We ran r2SCAN meta-GGA on monoclinic NaLa(O2)2 (Pc) and found that its hole self-trapping energy is 1.29 eV, its separation between the STH level and the top of the valence band is 2.63 eV and its STH level depth on oxygen is 2.63 eV.
We ran r2SCAN meta-GGA on triclinic Mg4HfSn4GeF30 (P-1) and found that its hole self-trapping energy is 1.84 eV and its separation between the STH level and the top of the valence band is 3.55 eV.
When orthorhombic strontium pyrotantalate (Cmc2_1) is calculated with r2SCAN meta-GGA, the hole self-trapping energy is 0.74 eV and the separation between the STH level and the top of the valence band is 2.38 eV.
We ran r²SCAN+rVV10 on triclinic Te24O49 (P1) and found that its hole self-trapping energy is 1.01 eV and its separation between the STH level and the top of the valence band is 2.14 eV.
When orthorhombic indium(I) tetrafluoroborate (Pnma) is calculated with r²SCAN+rVV10, the hole self-trapping energy is 1.84 eV and the separation between the STH level and the top of the valence band is 3.89 eV.
When orthorhombic Ta3SbO9 (Pnma) is calculated with r2SCAN meta-GGA, the hole self-trapping energy is 0.51 eV and the separation between the STH level and the top of the valence band is 1.51 eV.
When triclinic Rb4Ba4TiNb2WO15(O2) (P1) is calculated with r2SCAN meta-GGA, the hole self-trapping energy is 1.29 eV and the separation between the STH level and the top of the valence band is 2.59 eV.
We ran r2SCAN meta-GGA on orthorhombic Zn3GaOF7 (Imm2) and found that its hole self-trapping energy is 1.25 eV and its separation between the STH level and the top of the valence band is 2.70 eV.
We ran r²SCAN+rVV10 on rhombohedral Mg3Cd(O2)F6 (R-3) and found that its hole self-trapping energy is 2.27 eV and its separation between the STH level and the top of the valence band is 4.26 eV.
We ran r²SCAN+rVV10 on tetragonal YLF (I4_1/a) and found that its hole self-trapping energy is 1.76 eV, its separation between the STH level and the top of the valence band is 4.20 eV and its activation energy for hole hopping is 0.00 eV.
When orthorhombic zinc hydroxyfluoride (Pnma) is calculated with r2SCAN meta-GGA, the hole self-trapping energy is 0.53 eV and the separation between the STH level and the top of the valence band is 1.70 eV.
When orthorhombic Li5Ga4Al11O10N10 (Pmc2_1) is calculated with r2SCAN meta-GGA, the hole self-trapping energy is 0.01 eV and the separation between the STH level and the top of the valence band is 0.78 eV.
We ran r²SCAN+rVV10 on Sn2(AsO4)(PO4)(OH)2·2H2O (P1) and found that its hole self-trapping energy is 1.25 eV, its separation between the STH level and the top of the valence band is 2.96 eV and its STH level depth on oxygen is 2.96 eV.
We ran r2SCAN meta-GGA on triclinic K4Nb4B7AsO24 (P1) and found that its hole self-trapping energy is 1.09 eV and its separation between the STH level and the top of the valence band is 2.30 eV.
We ran r²SCAN+rVV10 on kyawthuite (bismuth antimonate) and found that its hole self-trapping energy is 0.41 eV and its separation between the STH level and the top of the valence band is 1.33 eV.
We ran r2SCAN meta-GGA on calcite-type AlBO3 (R-3c) and found that its hole self-trapping energy is 0.62 eV and its separation between the STH level and the top of the valence band is 1.91 eV.
We ran r²SCAN+rVV10 on triclinic Na3Li(C2O4)2 (P-1) and found that its hole self-trapping energy is 1.36 eV and its separation between the STH level and the top of the valence band is 3.38 eV.
We ran r2SCAN meta-GGA on A-type neodymium oxide and found that its hole self-trapping energy is 0.49 eV and its separation between the STH level and the top of the valence band is 1.41 eV.
When monoclinic Ga3SiCN3 (Pm) is calculated with r2SCAN meta-GGA (remark: no self-trapped carrier was found), the hole self-trapping energy is 0.00 eV.
We ran r2SCAN meta-GGA on rhombohedral K2HF (R-3m) and found that its hole self-trapping energy is 0.99 eV and its separation between the STH level and the top of the valence band is 4.42 eV.
We ran r2SCAN meta-GGA on tetragonal LiGeTaWO8 (P-42_1m) and found that its hole self-trapping energy is 0.33 eV and its separation between the STH level and the top of the valence band is 1.42 eV.
We ran r²SCAN+rVV10 on monoclinic K2CaSnCl6 (P2_1/c) and found that its hole self-trapping energy is 1.03 eV and its separation between the STH level and the top of the valence band is 2.24 eV.
We ran r²SCAN+rVV10 on rhombohedral RbNa6Zn8InF24 (R3) and found that its hole self-trapping energy is 1.57 eV and its separation between the STH level and the top of the valence band is 3.10 eV.
When LuCuO2 (P63/mmc) is calculated with r2SCAN meta-GGA, the hole self-trapping energy is 0.13 eV and the separation between the STH level and the top of the valence band is 0.73 eV.
When orthorhombic phosphorus trichloride (Pnma) is calculated with r²SCAN+rVV10, the hole self-trapping energy is 0.46 eV and the separation between the STH level and the top of the valence band is 1.44 eV.
We ran r2SCAN meta-GGA on cubic TlY3F10 (Fm-3m) and found that its hole self-trapping energy is 1.18 eV and its separation between the STH level and the top of the valence band is 2.92 eV.
We ran r²SCAN+rVV10 on triclinic Ca15GeSi16N32 (P1) and found that its hole self-trapping energy is 0.65 eV and its separation between the STH level and the top of the valence band is 1.49 eV.
We ran r²SCAN+rVV10 on Y2O2(SO4) (C2/c) and found that its hole self-trapping energy is 0.81 eV and its separation between the STH level and the top of the valence band is 2.24 eV.
When monoclinic Cs12(HF)(SH)6(SeH)4Te (Pm) is calculated with r²SCAN+rVV10, the hole self-trapping energy is 0.37 eV and the separation between the STH level and the top of the valence band is 0.93 eV.
When triclinic tellurium chloride pentafluoride (P1) is calculated with r²SCAN+rVV10, the hole self-trapping energy is 0.80 eV and the separation between the STH level and the top of the valence band is 1.78 eV.
When wulfenite (lead molybdate) (I4_1/a) is calculated with r2SCAN meta-GGA, the hole self-trapping energy is 0.18 eV and the separation between the STH level and the top of the valence band is 1.27 eV.
We ran r2SCAN meta-GGA on tetragonal Pb2HfO4 (P4_2/mbc) and found that its hole self-trapping energy is 0.20 eV and its separation between the STH level and the top of the valence band is 0.93 eV.